Calculated properties

TM run on Pt3Cu2 [R-3m] (remark: doubtful: the cell isn't fully relaxed) finished: near-Fermi-level density of states (DOS, window half-width ≈ 0.2 eV) = 0.857 states/eV per atom
LDA run on Ru7RhNi2 [P3m1, #156] finished: near-Fermi-level density of states (DOS, window half-width ≈ 0.2 eV) = 1.015 states/eV per atom
LDA run on Sr2Fe3O5 [Cmmm, #65] finished: near-Fermi-level density of states (DOS, window half-width ≈ 0.2 eV) = 0.610 states/eV per atom, spin polarization around the Fermi energy = -72.91 %, largest atomic spin magnetic moment = 3.022 μ_B
WC run on SrScO3 [Pm-3m] finished: near-Fermi-level density of states (DOS, window half-width ≈ 0.2 eV) = 0.959 states/eV per atom
TM run on ScV2Ga4 [I4/mmm, #139], 8 GPa finished: near-Fermi-level density of states (DOS, window half-width ≈ 0.2 eV) = 0.477 states/eV per atom
BEEF-vdW run on CrCo2PdN [P4/mmm, #123] finished: near-Fermi-level density of states (DOS, window half-width ≈ 0.2 eV) = 1.001 states/eV per atom, spin polarization around the Fermi energy = -3.33 %, largest atomic spin magnetic moment = 2.106 μ_B
HSE06+D3(BJ) run on TaTi2Se6 [C2/m, #12], -3.6% (001) biaxial strain, out-of-plane dimension fixed finished: near-Fermi-level density of states (DOS, window half-width ≈ 0.2 eV) = 0.284 states/eV per atom, E_strain = 23.16 meV atom⁻¹, half-trace of the in-plane stress tensor (compression negative) = -5.456 GPa
PBEsol run on HfZr2PtAu2Al3 [Amm2, #38], -4.5% (001) biaxial strain, out-of-plane dimension fixed finished: near-Fermi-level density of states (DOS, window half-width ≈ 0.2 eV) = 0.350 states/eV per atom, E_strain = 93.76 meV atom⁻¹, half-trace of the in-plane stress tensor (compression negative) = -20.51 GPa
r2SCAN run on YCu4Al2 [I4/mmm], -2.4% biaxial strain in the (001) plane finished: near-Fermi-level density of states (DOS, window half-width ≈ 0.2 eV) = 0.357 states/eV per atom, E_strain = 16.87 meV atom⁻¹, half-trace of the in-plane stress tensor (compression negative) = -7.829 GPa
r2SCAN run on Zr5Cu2In [I4/mmm], on the lattice of Zr5Cu2Al finished: near-Fermi-level density of states (DOS, window half-width ≈ 0.2 eV) = 0.799 states/eV per atom
MS-PBEl run on Zr2SiC [P6_3/mmc, #194] finished: near-Fermi-level density of states (DOS, window half-width ≈ 0.2 eV) = 0.348 states/eV per atom
PBEsol run on Mg2ZnAl [P63/mmc] (remark: doubtful) finished: near-Fermi-level density of states (DOS, window half-width ≈ 0.2 eV) = 0.333 states/eV per atom
r2SCAN+SOC run on Ti5Pb [Cmmm, #65] finished: near-Fermi-level density of states (DOS, window half-width ≈ 0.2 eV) = 1.128 states/eV per atom
r2SCAN run on Ti2InN [R3m, #160] finished: near-Fermi-level density of states (DOS, window half-width ≈ 0.2 eV) = 0.551 states/eV per atom, average electron speed at the Fermi level = 2.902 10⁵ m/s
rMS-RPBEl run on TiPtGe [P4/nmm] finished: near-Fermi-level density of states (DOS, window half-width ≈ 0.2 eV) = 0.278 states/eV per atom
LDA run on bcc metallic uranium finished: near-Fermi-level density of states (DOS, window half-width ≈ 0.2 eV) = 3.572 states/eV per atom, average electron speed at the Fermi level = 3.234 10⁵ m/s
PBEsol run on TaMoMn [Imma, #74] finished: near-Fermi-level density of states (DOS, window half-width ≈ 0.2 eV) = 1.127 states/eV per atom, spin polarization around the Fermi energy = 10.49 %, largest atomic spin magnetic moment = 1.154 μ_B
vdW-DF-cx run on RuMo4Ni [P3m1, #156], 2.5 GPa finished: near-Fermi-level density of states (DOS, window half-width ≈ 0.2 eV) = 0.968 states/eV per atom
HSE03 run on TaS2 (tantalum(IV) sulfide) [R-3m, #166], -3% [11-20] uniaxial strain, lateral dimensions fixed finished: near-Fermi-level density of states (DOS, window half-width ≈ 0.2 eV) = 0.413 states/eV per atom, average electron speed at the Fermi level = 6.197 10⁵ m/s
HSE06 run on A15 Mo3Si [Pm-3n], +3% biaxial strain in the (001) plane finished: near-Fermi-level density of states (DOS, window half-width ≈ 0.2 eV) = 0.370 states/eV per atom
HSE06 run on WMo8 [I4/mmm, #139] finished: near-Fermi-level density of states (DOS, window half-width ≈ 0.2 eV) = 0.426 states/eV per atom
PBEsol run on PdCo2PtGe2 [P3m1, #156] finished: near-Fermi-level density of states (DOS, window half-width ≈ 0.2 eV) = 0.749 states/eV per atom, Voigt–Reuss–Hill shear modulus = 42.15 GPa, Hill-averaged Young's modulus = 117.5 GPa, elastic stiffness c11 = 296.3 GPa, elastic stiffness c12 = 212.7 GPa, elastic stiffness c13 = 148.7 GPa
r2SCAN+SOC run on AgInGa5 [P4/mmm, #123], ε_biax = -2.4% in the (110) plane finished: near-Fermi-level density of states (DOS, window half-width ≈ 0.2 eV) = 0.384 states/eV per atom, E_strain = 2.015 meV atom⁻¹, half-trace of the in-plane stress tensor (compression negative) = -0.804 GPa
r2SCAN run on FeNiAl2 [P4/mmm, #123] finished: near-Fermi-level density of states (DOS, window half-width ≈ 0.2 eV) = 0.469 states/eV per atom, average electron speed at the Fermi level = 3.456 10⁵ m/s
r2SCAN run on Ti4N3 [R-3m, #166] finished: near-Fermi-level density of states (DOS, window half-width ≈ 0.2 eV) = 0.493 states/eV per atom
r2SCAN+rVV10 run on Cu4GeTe5 [R-3m, #166], at the lattice parameters of Sn4GeTe5 (remark: doubtful) finished: near-Fermi-level density of states (DOS, window half-width ≈ 0.2 eV) = 0.719 states/eV per atom
r2SCAN run on Pt5RuZn4 [P4/mmm, #123] finished: near-Fermi-level density of states (DOS, window half-width ≈ 0.2 eV) = 0.495 states/eV per atom
r2SCAN run on Fe2Co3Ge [C2/m, #12] finished: near-Fermi-level density of states (DOS, window half-width ≈ 0.2 eV) = 0.541 states/eV per atom, spin polarization around the Fermi energy = -42.91 %, largest atomic spin magnetic moment = 2.801 μ_B
PBEsol run on BaAg2ZnSn [Imm2, #44] finished: near-Fermi-level density of states (DOS, window half-width ≈ 0.2 eV) = 0.374 states/eV per atom, Voigt–Reuss–Hill shear modulus = 18.93 GPa, Hill-averaged Young's modulus = 51.18 GPa, polycrystalline Poisson's ratio ν (Hill average) = 0.351, longitudinal acoustic velocity (polycrystalline average) = 3.332 km/s, transverse sound velocity vt of the polycrystalline aggregate = 1.594 km/s
r2SCAN run on Ni2SiGe [Fm-3m, #225], 12 GPa finished: near-Fermi-level density of states (DOS, window half-width ≈ 0.2 eV) = 0.300 states/eV per atom, average electron speed at the Fermi level = 6.855 10⁵ m/s
PBEsol run on IrZn2Ge [P6_3/mmc, #194] finished: near-Fermi-level density of states (DOS, window half-width ≈ 0.2 eV) = 0.195 states/eV per atom
SCAN run on BaPb [P6_3/mmc, #194] (remark: doubtful) finished: near-Fermi-level density of states (DOS, window half-width ≈ 0.2 eV) = 1.046 states/eV per atom, average electron speed at the Fermi level = 4.316 10⁵ m/s